Computed values

compound & symmetry & theory & remark & highest zone-center phonon [cm-1] \\
\hline
Sb2OSe2 & P4/nmm & DFT (LDA) & without LO-TO splitting & 416 \\
Hf5SiN8 & F-43m & DFT-PBEsol & without LO-TO splitting & 840 \\
Mn2CoNi & Pmmm & PET-OMat-S (machine-learned potential) & not the ground state; without LO-TO splitting & 290 \\
KScTi2O6 & I-42m & DFT-PBE & without LO-TO splitting & 756 \\